- orthorhombic potassium tetrafluorogallate (Cmc2<sub>1</sub>): DFT (r2SCAN) magnetic moment 0.00 μ_B/atom
- cubic Zr<sub>3</sub>Ni<sub>8</sub>Ga<sub>5</sub> (Pm-3m): DFT (PBE) enthalpy of formation -0.48 eV atom⁻¹
- NaTmO2 (R-3m): DFT (r2SCAN) average volume per atom 13.2 Å^3/atom
- Cu2SeS4 (C2): DFT (PBE) enthalpy of formation 0.04 eV atom⁻¹
- hexagonal Ba<sub>3</sub>TiTc<sub>2</sub>O<sub>9</sub> (P6<sub>3</sub>/mmc): DFT (r2SCAN) maximum on-site magnetic moment 1.43 Bohr magnetons, saturation magnetic polarisation J<sub>s</sub> 0.00 T, energy of the lowest non-ferromagnetic order relative to the ferromagnetic state -126 meV per magnetic atom
- Ba2CoWO6 (Fm-3m), transition: Néel: r²SCAN+U fit to orders, Monte Carlo T_N from exchange constants fitted to spin-configuration energies 21 K [lab value: Néel temperature 17 K (B-site ordered perovskite)]
- hexagonal Ni<sub>2</sub>AsSe (P-6m2): DFT (PBE) ρ 7.49 g/cc, crystal binding energy relative to isolated atoms 4.03 eV atom⁻¹, electronic density of states at the Fermi level N(E<sub>F</sub>) 0.66 per eV per atom
- tetragonal LuIr<sub>2</sub>GeSi (P4/nmm): DFT (PBE) magnetic moment 0.00 μ_B/atom
- monoclinic KAg<sub>3</sub>S<sub>2</sub> (C2/m): r²SCAN+rVV10 ρ 5.46 g/cc, E<sub>hull</sub> (compound itself excluded from the hull) 16 meV per atom, crystal binding energy relative to isolated atoms 3.24 eV atom⁻¹
- trigonal BaPa<sub>2</sub>O<sub>6</sub> (P-3m1): r²SCANh enthalpy of formation -3.84 eV atom⁻¹
- rhombohedral Gd<sub>2</sub>Co<sub>3</sub>Ga (R-3m): DFT (r2SCAN) average volume per atom 16.1 Å^3/atom
- orthorhombic TcNiP (Pnma): DFT (r2SCAN) enthalpy of formation -0.54 eV atom⁻¹
- monoclinic NbSiBr<sub>7</sub>Cl (C2/m): r²SCAN+rVV10 magnetic moment 0.00 μ_B/atom
- orthorhombic LaFe<sub>2</sub>H<sub>7</sub> (Pmma): hybrid DFT (HSE06) theoretical energy band gap 0.00 eV
- Ba3InSe4Cl (I4/mcm): DFT (r2SCAN) magnetic moment 0.00 μ_B/atom
- tetragonal Ra<sub>2</sub>Fe<sub>2</sub>O<sub>5</sub> (I4/mmm): r²SCAN+U enthalpy of formation -2.18 eV atom⁻¹